DFT results

Calculations on an O atom (bonded to 3 Ga; 2.92 Å from the defect) at an O vacancy (charge 0; the missing O was bonded to 3 Ga; nearest metals Ga at 1.5 Å, Ga at 1.8 Å, Ga at 2.4 Å, Ga at 2.9 Å and In at 3.6 Å) in amorphous ternary oxide containing indium and gallium in a mole ratio of 1 to 5 with LAK on r²SCAN geometries (remark: such values missed their lab check; a learned potential made the glass) yield a nuclear quadrupole coupling constant C_Q of ¹⁷O of 4.87 MHz.